Calculated properties

HSE06 ΔSCF on r2SCAN+rVV10 geometries gives a surface Si atom (bonded to 4 O, and to Co of the adsorbate; 1.5 Å below the adsorbate-free surface's top heavy atom) beside intact adsorbed CoCp(CO)2 on amorphous SiO2 after drying, with 1.4 free OH/nm² and exposed, strained Si centers (coverage 0.69 per nm²) (remark: its lab check passed, but had no case like this; one small patch, and a learned potential made the glass; the surface is metastable, as it has a lower form; at best metastable, as a reacted form is lower) a binding energy Eb of the silicon 2p3/2 level with respect to the vacuum level of the surface without adsorbates (calibrated to one measured line) of 109.04 eV and a Si 2p3/2 BE shift from the substrate signal of 0.19 eV.
transition-state theory on r2SCAN on r2SCAN+rVV10 geometries gives one triplet O2 molecule in amorphous ZrO2 (remark: not checked against measurements; a learned potential made the glass; the search can miss sites where the gas takes an electron or reacts; for the intact gas, which may also react with the glass; uncertain by an order of magnitude or more; a real film may be far more permeable; in some cells the gas reacts beyond the saddle, or a lower path may be missing, or the gas is partly an ion, which semilocal DFT favours, or some of the gas's spin passes to the glass, or a structure isn't fully relaxed, or the top is approximate, as no saddle converged, or one of the path's saddles is unconfirmed, so the barrier may be too low) a dilute-gas permeability at 25 °C (log10 of the value in mol/(m s Pa), median of 5 cells) of -90.6, a dilute-gas permeability at 200 °C (log10 of the value in mol/(m s Pa), median of 5 cells) of -63.1 and a dilute-gas permeability at 400 °C (log10 of the value in mol/(m s Pa), median of 5 cells) of -49.1.
ωB97M-V/SMD//B3LYP-D4 predicts that the reaction of HF with Si(GeH3)(SiH3)(OH)–GeH3 (model compound for SiGe) that cleaves the Si–Ge linkage in aqueous solution (3 further explicit waters, etchant at 1 mol/L, associative path) (remark: this method missed its lab check; ωB97M-V's barriers for Ge and SiGe are far above those from measured etch rates) has a gas-phase ΔEel part of the activation Gibbs energy at 25 °C of 61.2 kJ/mol, a continuum solvation component of the Gibbs free energy barrier at 25 °C of -45.2 kJ/mol, a ΔZPE‡ at 25 °C of 4.4 kJ/mol, a thermal contribution to the activation enthalpy (excluding zero-point energy) at 25 °C of -0.1 kJ/mol and an entropy term (-TΔS) of the free energy barrier at 25 °C of 51.7 kJ/mol.
r2SCAN molecular dynamics predicts that a primary Ga recoil in GaInAs2 (CuAu-ordered zinc blende structure, bonded to 4 As, 144-atom cell at 0 K, kicked along [-0.61 -1 0.69], 12° from pointing at a bonded neighbour, on a line that passes 0.5 Å from the As atom 2.4 Å ahead) has a largest single-atom E_kin excluding the struck atom, following a recoil of 6.91 eV of 4.3 eV, a largest single-atom E_kin excluding the struck atom, following a recoil of 8.29 eV of 5.3 eV, a largest single-atom E_kin excluding the struck atom, following a recoil of 9.95 eV of 6.5 eV, a largest single-atom E_kin excluding the struck atom, following a recoil of 11.9 eV of 8.0 eV, a largest single-atom E_kin excluding the struck atom, following a recoil of 14.3 eV of 9.8 eV and a largest single-atom E_kin excluding the struck atom, following a recoil of 15.7 eV of 10.8 eV.
r²SCAN predicts that a Ga atom (bonded to 5 O; 3.40 Å from the defect) at an O vacancy holding two H (charge 0; as two H on metals; the missing O was bonded to 3 Ga and 1 Zn; nearest metals Ga at 1.7 Å, Ga at 2.0 Å, Ga at 2.4 Å, Zn at 2.7 Å and Ga at 3.5 Å) in In-Ga-Zn oxide (amorphous, 1:4:1 metal atomic ratio) (remark: not checked against measurements; a learned potential made the glass; with the core hole its sign may differ) has an initial-state Ga 1s core-level binding energy shift relative to the Ga average in the defect-free film of -0.20 eV and a ΔEB(Ga 1s, initial state) with respect to the same site in the defect-free cell of 0.04 eV.
HSE gives a Ga vacancy near the SiO2 interface on both polar faces of Al0.25Ga0.75N (5.8 Å into the Al0.25Ga0.75N from interface 1, the metal face, (0001), of Al0.25Ga0.75N against SiO2, at a site bonded to 4 N) (remark: one site in one model; the defect moves or rebonds away from this site; this method missed its lab check) an isotropic hyperfine coupling constant A_iso of the 14N nucleus with the most spin density, charge state +4 of 33.6 MHz.
rev-vdW-DF2 gives the reaction Ir(hfac)(CO)2(g) + 5/2 CH3OH(g) → Ir(s) + 5/2 CHCF(g) + 2 CO2(g) + 5/2 HCHO(g) + 7/2 HF(g) (hfac: hexafluoroacetylacetonate) (remark: this method missed its lab check, putting depositions too far uphill) a ΔE_elec of reaction of 7.51 eV, a Gibbs free energy change at 200 °C for gaseous reactants and products each at 1 bar of 1.78 eV, a Gibbs free energy change at 300 °C for gaseous reactants and products each at 1 bar of 0.72 eV and a Gibbs free energy change at 400 °C for gaseous reactants and products each at 1 bar of -0.35 eV.
transition-state theory on HSE06-D3(BJ)//r2SCAN+rVV10 with a CCSD(T) cluster correction gives the reaction Si(SiH3)4(g) + H* → Si(SiH3)3* + SiH4(g) (exchange with a surface group; the two bonds swap partners) at a surface Si atom on H-covered Si(001)-2×1 (2.36 nm² cell) (remark: not checked against measurements) a log_10 k(400 °C) for barrier crossing by the adsorbed reactant (k in s⁻¹) of -9.2, a log_10 k(600 °C) for barrier crossing by the adsorbed reactant (k in s⁻¹) of -4.3, a log_10 k(800 °C) for barrier crossing by the adsorbed reactant (k in s⁻¹) of -1.2 and a log_10 k(1000 °C) for barrier crossing by the adsorbed reactant (k in s⁻¹) of 0.9.
r²SCAN gives the 42 Zn atoms in amorphous In-Ga-Zn oxide (In:Ga:Zn = 1:3:6) (defect-free, quenched sample 8) (remark: not checked against measurements; a learned potential made the glass) an initial-state Zn 1s core-electron binding energy (CEBE) relative to the mean of all Zn atoms, averaged across the 3 with bonds to 3 O of 0.65 eV, an initial-state Zn 1s core-electron binding energy (CEBE) relative to the mean of all Zn atoms, averaged across the 36 with bonds to 4 O of -0.03 eV and an initial-state Zn 1s core-electron binding energy (CEBE) relative to the mean of all Zn atoms, averaged across the 3 with bonds to 5 O of -0.24 eV.
r2SCAN+rVV10 gives the band of the rock of CH3 bonded to Si (the lower in wavenumber of 2 such; one mode per cell) at the reacting site after the step N-H* + SiMe2(NMe2)2 → N-SiMe2(NMe2)* + HNMe2 on β-Si3N4(0001) with 6.0 NH2 and 6.0 NH per nm² (1.5 nm² cell) (remark: such values missed their lab check in r2SCAN+rVV10; the product may have lower forms) a band position (harmonic approximation) of 750 cm^-1 and a harmonic vibrational frequency upon H-to-D isotopic substitution of 577 cm^-1.
CCSD(T)//ωB97X-D3(BJ) gives the gas-phase dissociative ionization e⁻ + LaCl2(NEtMe) → LaCl2 + NEtMe⁺ (rearranged) + 2 e⁻ (remark: not checked against measurements) a thermochemical threshold Eth(0 K) of 9.10 eV.
HSE06 ΔSCF on r2SCAN+rVV10 geometries predicts that a Zr atom (bonded to 4 N, and to O of the surface) of intact adsorbed Zr(NMe2)4 on amorphous Al2O3 with 7.2 OH per nm² (coverage 0.45 per nm²) (remark: its lab check passed, but had no case like this; one small patch, and a learned potential made the glass; the surface is metastable, as it has a lower form; its calibration, in a metal, may not carry over; at best metastable, as a reacted form is lower; less sure for a transition metal in a compound) has a binding energy Eb of the zirconium 3d5/2 level with respect to the vacuum level of the surface without adsorbates (calibrated to one measured line) of 185.87 eV.
HSE06 on r2SCAN geometries gives the recoil ejection of HfF from the surface of rearranged form of bare monoclinic HfO2(001), then modified (O replaced by 2 F: 0.9 per nm²) (kick along the outward normal to the group HfF as a whole with ligands that it shared with its neighbours, which has 5 Hf-O and 1 F-Hf bonds to the surface and whose Hf lies 1.20 Å below the highest atom, 1.06 nm² cell at 0 K) (remark: not checked against measurements) a single-point removal energy of neutral HfF with no geometry optimization of 22.27 eV.
r2SCAN ΔSCF on HSE06 geometries gives a Si atom (bonded to 3 O at 1.60 to 1.62 Å and 1 Si at 2.37 Å; 1.3 Å from the defect's centre; 4.1 Å into the amorphous SiO2 from the interface) at an O vacancy (charge 0; 3.1 Å into the amorphous SiO2 from the interface) in a stack of amorphous Al2O3 on amorphous SiO2 (remark: atoms' shifts narrowly missed their lab check; one small model of the interface; the frozen core made Si's shifts 12% too large in test molecules) a ΔEB(Si 2p) referenced to the average line position inside the a-SiO2 layer without the defect of -0.72 eV.
binary-encounter-Bethe (BEB) theory on G0W0 levels//ωB97X-D3(BJ) predicts that gaseous Cd(OH) (name: hydroxocadmium) (remark: not checked against measurements) has a k_ion (Maxwellian electrons, kBT = 2 eV) of 3.4e-16 m³/s, a k_ion (Maxwellian electrons, kBT = 3 eV) of 2.1e-15 m³/s, a k_ion (Maxwellian electrons, kBT = 5 eV) of 1.1e-14 m³/s and a k_ion (Maxwellian electrons, kBT = 10 eV) of 5.2e-14 m³/s.
r²SCAN gives an O atom (neighbours Ga at 1.82 Å (which has 3 O), Zn at 1.90 Å (4 O), Ga at 1.96 Å (5 O); 3.02 Å from the defect) at an O vacancy holding one H (charge 0; as H on metal; the missing O was bonded to 1 Ga and 3 Zn; nearest metals Zn at 1.8 Å, Zn at 1.9 Å, Ga at 1.9 Å, Ga at 2.9 Å and Zn at 3.0 Å) in a-GaZnO (Ga:Zn = 1:1) (remark: not checked against measurements; a learned potential made the glass; it may ionize in a larger cell; this form is never the stable one in HSE06) a Fermi contact coupling A_iso of ¹⁷O of -67.4 MHz, a ¹⁷O hyperfine coupling Axx (smallest-magnitude principal value) of -58.2 MHz, a ¹⁷O hyperfine principal value (intermediate in magnitude) of -58.5 MHz and a largest-magnitude ¹⁷O A-tensor principal component of -85.5 MHz.